Simulation summary

Compound  Space group  System  Functional  Remark  Result  observed
TiMn$_{12}$  C2/m  neutral point defect V$_{Mn}$ (12-fold site), 26-atom supercell, Ti-rich conditions  HSE  doubtful: it includes the strain energy of another functional's geometry  formation energy 1.90 eV  -
Mg2Sc2CoPd7Ga4  Immm  close pair  GGA-PBEsol  -  density of states within about 0.4 eV of the Fermi level 0.512 states/eV per atom; interaction energy of the pair (negative for attraction) -0.115 eV  -
body-centered cubic vanadium metal (001) surface  -  d$_{slab}$ = 7.4 Å  GGA-PBEsol  -  work function 3.83 eV  V (bcc, Im-3m): work function = 4.11 eV (photoelectric)
NbNiAs  Pnma  (001) surface, 10.8 Å film  HSE  -  work function 4.07 eV  -
AgGa$_{2}$AsSe$_{2}$ (100) surface  I$\bar{4}$m2  d$_{slab}$ = 8.0 Å  HSE  -  electron affinity 4.38 eV  -
Pt$_{3}$Ni$_{3}$Ge$_{4}$  Amm2  neutral point defect V$_{Ge}$ (next to 4 Ni and 4 Pt), 30-atom supercell  GGA-PBEsol  -  density of states within about 0.4 eV of the Fermi level 0.447 states/eV per atom  -
corundum-type dititanium trioxide (11$\bar{2}$0) surface  -  d$_{slab}$ = 5.0 Å  r²SCAN  -  surface energy 1.45 J/m2  -
NiCu$_{2}$Sn$_{4}$ (001) surface  C2/m  d$_{slab}$ = 15.4 Å  DFT-LDA  -  density of states within about 0.2 eV of the Fermi level 0.404 states/eV per atom  -
CaFAt  P4/nmm  sheet, number of layers: 1  r²SCAN+D3(BJ)  -  formation energy -3.03 eV/atom  -
Mg3La2Pd2  C2/m  (100) surface, 14.4 Å film  r²SCAN+SOC  -  work function 2.91 eV  -
SiO$_{2}$ (silicon(IV) oxide)  P1  point defect Mg$_{Si}$ (site 2 of 4), sublattice concentration 1/8  DFT-LDA  -  net spin moment of the cell 2 μB; largest spin moment on one atom 0.359 μB  -
LiNbO3-type magnesium titanium trioxide  -  point defect W$_{Mg}$, sublattice concentration 1/8  GGA-PBEsol  -  substitution energy 4.68 eV  -